v2-sregTM predicts that Cs2NaMnH6 (space group P-3m1) (+3% biaxial strain in the (0001) plane, other dimensions held) has a largest spin moment on one atom of 1.996 μB.